CsTlCoI4 (P21/m) by r2SCAN+U+rVV10 -> normalized first moment of the occupied Co 3d projected density of states about the VBM -3.54 eV, per-atom electron population of the occupied I(5p) states 5.5, normalized first moment of the occupied I 5p projected density of states about the VBM -1.21 eV
Cl7 Fe1 Te1 (P1, no. 1) by r2SCAN+U+rVV10 -> normalized first moment of the occupied Cl 3p projected density of states about the VBM -1.67 eV
Ag1 Ga1 Te3 (C2/c, no. 15) by r2SCAN+rVV10 -> normalized first moment of the occupied Te 5s projected density of states about the VBM -11.52 eV, per-atom electron population of the occupied Te(5p) states 4.2, normalized first moment of the occupied Te 5p projected density of states about the VBM -3.20 eV
Br6 Ni1 Sn1 (P3̄1c, no. 163) by r2SCAN+U+rVV10 -> normalized first moment of the occupied Br 4p projected density of states about the VBM -1.63 eV
Ba2 Bi1 Na3 Sb2 Yb1 (Amm2, no. 38) by r2SCAN+rVV10 -> normalized first moment of the occupied Bi 6s projected density of states about the VBM -10.78 eV, per-atom electron population of the occupied Bi(6p) states 4.6, normalized first moment of the occupied Bi 6p projected density of states about the VBM -2.19 eV, per-atom electron population of the occupied Sb(5s) states 1.7, normalized first moment of the occupied Sb 5s projected density of states about the VBM -9.02 eV, per-atom electron population of the occupied Sb(5p) states 4.6
Ca3 Ga1 Sb3 (Cmce, no. 64) by r2SCAN+rVV10 -> normalized first moment of the occupied Sb 5p projected density of states about the VBM -1.95 eV
Cl6 Cs2 Hg1 Np1 (Pmmn, no. 59) by r2SCAN+rVV10 -> normalized first moment of the occupied Np 5f projected density of states about the VBM -0.85 eV, per-atom electron population of the occupied Cl(3p) states 5.4, normalized first moment of the occupied Cl 3p projected density of states about the VBM -2.50 eV
K1 Np1 Te2 (R3̄m, no. 166) by r2SCAN+rVV10 -> normalized first moment of the occupied Te 5s projected density of states about the VBM -10.77 eV, per-atom electron population of the occupied Te(5p) states 4.7, normalized first moment of the occupied Te 5p projected density of states about the VBM -2.38 eV
Tl2OsCl6 (I4/mmm) by r2SCAN+rVV10 -> normalized first moment of the occupied Cl 3p projected density of states about the VBM -3.52 eV
Fe1 Ga1 La3 S7 (P6₃, no. 173) by r2SCAN -> normalized first moment of the occupied Ga 4s projected density of states about the VBM -8.40 eV, per-atom electron population of the occupied Ga(4p) states 1.6, per-atom electron population of the occupied S(3p) states 4.7, normalized first moment of the occupied S 3p projected density of states about the VBM -3.02 eV
Br5 Pb1 Rb1 Zn1 (C2/c, no. 15) by r2SCAN+rVV10 -> normalized first moment of the occupied Zn 3d projected density of states about the VBM -5.96 eV, per-atom electron population of the occupied Br(4p) states 5.6, normalized first moment of the occupied Br 4p projected density of states about the VBM -1.75 eV
Ba2 Rb3 Te6 U1 (C2/m, no. 12) by r2SCAN+rVV10 -> normalized first moment of the occupied U 5f projected density of states about the VBM -0.53 eV, per-atom electron population of the occupied Te(5s) states 1.8, normalized first moment of the occupied Te 5s projected density of states about the VBM -9.41 eV, per-atom electron population of the occupied Te(5p) states 4.9, normalized first moment of the occupied Te 5p projected density of states about the VBM -1.03 eV
Cl2 Ge1 I2 Rb2 (I4/mmm, no. 139) by r2SCAN+rVV10 -> normalized first moment of the occupied I 5p projected density of states about the VBM -1.79 eV, per-atom electron population of the occupied Cl(3p) states 5.5, normalized first moment of the occupied Cl 3p projected density of states about the VBM -3.60 eV
Au1 In1 Se2 (P4̄2₁m, no. 113) by r2SCAN+rVV10 -> normalized first moment of the occupied Se 4p projected density of states about the VBM -2.52 eV
Ba2 Np1 S6 Sn1 (P2₁/c, no. 14) by r2SCAN+rVV10 -> normalized first moment of the occupied Sn 5s projected density of states about the VBM -8.35 eV, per-atom electron population of the occupied Sn(5p) states 2.0, per-atom electron population of the occupied S(3p) states 4.8, normalized first moment of the occupied S 3p projected density of states about the VBM -1.99 eV
CsCaAsS4 (P21/m) by r2SCAN+rVV10 -> normalized first moment of the occupied S 3p projected density of states about the VBM -1.68 eV
Ga2 Hg1 S3 Te1 (P1, no. 1) by r2SCAN+rVV10 -> normalized first moment of the occupied Te 5s projected density of states about the VBM -10.43 eV, per-atom electron population of the occupied Te(5p) states 4.3, normalized first moment of the occupied Te 5p projected density of states about the VBM -1.93 eV, per-atom electron population of the occupied S(3p) states 4.7, normalized first moment of the occupied S 3p projected density of states about the VBM -2.65 eV
Ag1 Ba1 S4 Ta1 (P2₁/m, no. 11) by r2SCAN+rVV10 -> normalized first moment of the occupied S 3p projected density of states about the VBM -2.28 eV
Br4 Cu2 Rb1 Tl1 (I222, no. 23) by r2SCAN+rVV10 -> normalized first moment of the occupied Cu 3d projected density of states about the VBM -1.09 eV, per-atom electron population of the occupied Br(4p) states 5.5, normalized first moment of the occupied Br 4p projected density of states about the VBM -2.97 eV
Ba3 S5 Sn1 (I4/mcm, no. 140) by r2SCAN+rVV10 -> normalized first moment of the occupied S 3p projected density of states about the VBM -2.15 eV
Cl6 Cs1 H1 Pu1 (P1, no. 1) by r2SCAN+U -> normalized first moment of the occupied H 1s projected density of states about the VBM -5.51 eV, per-atom electron population of the occupied Cl(3p) states 5.4, normalized first moment of the occupied Cl 3p projected density of states about the VBM -1.34 eV
RbBiSn2Cl8 (P-1) by r2SCAN+rVV10 -> normalized first moment of the occupied Sn 5s projected density of states about the VBM -4.34 eV, per-atom electron population of the occupied Sn(5p) states 1.4, per-atom electron population of the occupied Cl(3p) states 5.5, normalized first moment of the occupied Cl 3p projected density of states about the VBM -2.27 eV
Bi1 In1 K2 S4 (P2/m, no. 10) by r2SCAN+rVV10 -> normalized first moment of the occupied In 5s projected density of states about the VBM -5.71 eV, per-atom electron population of the occupied In(5p) states 1.5, per-atom electron population of the occupied S(3p) states 4.9, normalized first moment of the occupied S 3p projected density of states about the VBM -1.94 eV
Cl6 In1 Rb1 Sn2 (C2/c, no. 15) by r2SCAN+rVV10 -> normalized first moment of the occupied Sn 5s projected density of states about the VBM -4.80 eV, per-atom electron population of the occupied Sn(5p) states 1.5, per-atom electron population of the occupied Cl(3p) states 5.5, normalized first moment of the occupied Cl 3p projected density of states about the VBM -2.61 eV
C7H8Cl2Pt (C2/c) by r2SCAN+rVV10 -> normalized first moment of the occupied Cl 3p projected density of states about the VBM -1.61 eV
Cs4SrSn3Te9 (R3) by r2SCAN+rVV10 -> normalized first moment of the occupied Te 5s projected density of states about the VBM -10.12 eV, per-atom electron population of the occupied Te(5p) states 4.7, normalized first moment of the occupied Te 5p projected density of states about the VBM -1.40 eV
As2 Ba1 Ga2 (P2₁/c, no. 14) by r2SCAN+rVV10 -> normalized first moment of the occupied As 4s projected density of states about the VBM -10.21 eV, per-atom electron population of the occupied As(4p) states 4.0, normalized first moment of the occupied As 4p projected density of states about the VBM -2.34 eV
Ac6CrGe2S14 (P1) by r2SCAN+rVV10 -> normalized first moment of the occupied Ge 4s projected density of states about the VBM -11.28 eV, per-atom electron population of the occupied Ge(4p) states 2.2, per-atom electron population of the occupied S(3p) states 4.6, normalized first moment of the occupied S 3p projected density of states about the VBM -3.37 eV
Cl6 Hg1 Rb1 U1 (P3̄1c, no. 163) by r2SCAN+rVV10 -> normalized first moment of the occupied U 5f projected density of states about the VBM -1.98 eV, per-atom electron population of the occupied Cl(3p) states 5.3, normalized first moment of the occupied Cl 3p projected density of states about the VBM -3.15 eV
Ce1 Cl8 Rb2 (C2/m, no. 12) by r2SCAN+rVV10 -> normalized first moment of the occupied Cl 3p projected density of states about the VBM -1.44 eV
Bi1 Cl6 Cs2 Na1 (R3̄, no. 148) by r2SCAN+rVV10 -> normalized first moment of the occupied Cl 3p projected density of states about the VBM -1.51 eV
Ga1 Na2 P2 Rb1 (Ibam, no. 72) by r2SCAN+rVV10 -> normalized first moment of the occupied P 3p projected density of states about the VBM -1.58 eV